Computed values

compound & system & functional & remark & XPS binding-energy shift of Si 2p from the same atom's defect-free value [eV] \\
\hline
SiO$_{2}$ on (001) silicon (model 2) & Si atom (bonded to 4 Si at 2.39 to 2.56 Å; 1.4 Å from the defect's centre; 1.0 Å into the Si from the interface) at an O vacancy (charge 0; 0.2 Å into the amorphous SiO2 from the interface) in a stack & HSE06 ΔSCF & atoms' shifts narrowly missed their lab check; one small model of the interface; the frozen core made Si's shifts 12% too large in test molecules & -0.69 \\